Simulation summary

Task: estimate the r2SCAN+rVV10 result for a surface Cu atom (bonded to 9 Cu, and to N of the adsorbate; 0.1 Å above the adsorbate-free surface's top heavy atom) beside intact adsorbed SiH2(NMe2)2 on bare Cu(111) (coverage 1.14 per nm²).
Answer: d_min(Cu–Cu) 2.50 Å, length of the longest copper–copper bond 2.61 Å and r(Cu_surf–N_ads) 2.22 Å